Simulation summary

When an O atom (bonded to 1 In and 2 Ga at 1.88 to 2.06 Å) in amorphous ternary oxide containing indium and gallium in a mole ratio of 1 to 5 (melt-quench model no. 7, without defects) is calculated with LAK on r2SCAN geometries (remark: such values missed their lab check; a learned potential made the glass), the ¹⁷O quadrupole coupling constant (C_Q) is 5.96 MHz.
We ran HSE06 on r2SCAN geometries on an O atom (bonded to 2 In, 1 Ga and 1 Zn; 3.68 Å from the defect) at an O vacancy with one H 4.1 Å away (charge -1; as H on metal; the missing O was bonded to 3 In and 1 Ga; the metals nearest to the vacant site are In at 1.6 Å, In at 1.7 Å, In at 2.5 Å, In at 3.3 Å and In at 3.4 Å) in amorphous multicomponent oxide with In, Ga and Zn cations in a mole ratio of 4:1:1 (remark: such values missed their lab check; a learned potential made the glass; it may ionize in a larger cell; metals trap two of the electrons, and in HSE06 such forms are almost never as stable as charge +1) and found that its ¹⁷O quadrupole coupling constant (C_Q) is 4.75 MHz.